With PET-MAD-S 1.6 (machine-learned potential), we obtain for Cu₃PTe₄ (I4̄2m) an atomic volume of 25.6 Å3/atom.